Computed values

| compound | case | functional | remark | result |
|---|---|---|---|---|
| Ge dangling bond back-bonded to three O atoms near the GeO2/Ge(001) interface | 3.7 Å into the amorphous GeO2 from interface 2, total charge 0, reaction: Ge• + HF → Ge-F + H | RPBE | one path at one site in one model; not checked against measurements | energy of the initial state relative to the neutral dangling bond alone and HF in the gas 0.05 eV; energy of the transition state relative to the neutral dangling bond alone and HF in the gas 1.96 eV; energy of the final state relative to the neutral dangling bond alone and HF in the gas 1.49 eV; reaction energy from separated reactants to separated products 1.30 eV |
| C dangling bond back-bonded to three C atoms near the SiO2/diamond(111) interface | 0.7 Å into the diamond from interface 1, total charge 0, reaction: C• + HF → C-F + H | hybrid DFT (HSE06) | one path at one site in one model; not checked against measurements | energy of the initial state relative to the neutral dangling bond alone and HF in the gas -0.02 eV; energy of the transition state relative to the neutral dangling bond alone and HF in the gas 3.22 eV; energy of the final state relative to the neutral dangling bond alone and HF in the gas 2.15 eV; reaction energy from separated reactants to separated products 2.03 eV |
| Si DB (back bonds: 2 Ge, 1 O) near the HfO2/SiO2/Si0.75Ge0.25(001) interface (Si0.75Ge0.25 pseudomorphic to Si) | 0.4 Å into the Si0.75Ge0.25 from interface 4, the lower (001) face of Si0.75Ge0.25 against SiO2, total charge 0, reaction: Si• + HF → Si-F + H | r²SCAN+rVV10 | one path at one site in one model; the released atom ends up bonded, not free; an end point may not be fully relaxed; the path dips below its start; not checked against measurements | energy of the initial state relative to the neutral dangling bond alone and HF in the gas -1.00 eV |
| near-interface Ge dangling bond with three Ge back-bonds at HfO2/Ge(001) | 0.7 Å into the Ge from interface 2, the lower (001) face of Ge against HfO2, total charge 0, reaction: Ge• + HF → Ge-F + H | LC-ωPBE | one path at one site in one model; the released atom ends up bonded, not free; an end point may not be fully relaxed; not checked against measurements | energy of the initial state relative to the neutral dangling bond alone and HF in the gas -0.62 eV; energy of the transition state relative to the neutral dangling bond alone and HF in the gas -0.43 eV |